Simulation summary

Within PBEsol on HSE06 geometries, the antimony–vacancy pair (Sb_Ge–V_Ge) in germanium-I (at the measured lattice, charge 0, spin 1/2, about Cs symmetry, nucleus: Ge with 4 Ge at 2.45 to 2.49 Å, 5.98 Å from the atom with the most spin, mean of 2 alike) (remark: another electronic state than HSE06's; the isotropic part lacks core polarization) is found to have an isotropic ⁷³Ge hyperfine constant of -1.66 MHz and a uniaxial part (A∥ − A_iso)/2 of the Ge-73 hyperfine tensor of 0.12 MHz. Within HSE06, a nitrogen–silicon defect pair (N_O–Si_Ge) in argutite (germanium dioxide) (charge 0, spin 1/2, about C2v symmetry, nucleus: Ge with 6 O at 1.88 to 1.93 Å, 4.41 Å from the atom with the most spin) (remark: the isotropic part lacks core polarization) is found to have an isotropic ⁷³Ge hyperfine constant of 1.16 MHz and a uniaxial part (A∥ − A_iso)/2 of the Ge-73 hyperfine tensor of 0.03 MHz.